Calculated properties

Formula; Symmetry; Case; Theory; Mean-field Curie temperature by the fit to orders [K]
orthorhombic CoFe2O4; Imma; transition: Curie; r2SCAN+U fit to orders, mean field; 936
orthorhombic Br4CrRb2; Cmce; -; r2SCAN+rVV10 fit to orders, mean field; 624
CrF2; P21/c; -; r2SCAN+U fit to orders, mean field; 47
monoclinic CdF6Fe; C2; transition: Curie; r2SCAN+U fit to orders, mean field; 36